First-principles data

Y on Nb's site in amorphous Ni60Nb40, mean over sites by RPBE on r²SCAN geometries (remark: not checked against measurements; a learned potential made the glass; only 1 site gave a value; sites were chosen for an easy hop of the host's atom) -> binding energy of the solute–V_Nb pair at neighbouring sites (positive = bound) 0.22 eV, hopping barrier to a neighbouring vacant Nb site 0.16 eV